DFT results

Formula & Symmetry & Case & Theory & Remark & Result \\
\hline
MgY$_2$ScC & P4/mmm & neutral point defect $\mathrm{v_{C}}$, 30-atom host supercell & r²SCAN & - & average outward relaxation of the first-neighbor shell around the defect 0.080 Å; largest displacement of a host atom 0.081 Å \\
NbPtPd$_4$ & Cmmm & neutral point defect $\mathrm{Pt_{Nb}}$, 36-atom host supercell & r²SCAN & - & average outward relaxation of the first-neighbor shell around the defect 0.032 Å; largest displacement of a host atom 0.067 Å \\
calcium gallate (CaGa$_2$O$_4$) & Fd$\bar{3}$m & neutral point defect $\mathrm{v_{Ga}}$, 28-atom host supercell & r²SCAN & - & average outward relaxation of the first-neighbor shell around the defect 0.240 Å; largest displacement of a host atom 0.319 Å \\
Ba4GaO & Pmn21 & neutral Ba vacancy (13-fold site), 24-atom cell & r²SCAN & doubtful: a label or description may not fit the structure that was computed & average outward relaxation of the first-neighbor shell around the defect 0.176 Å \\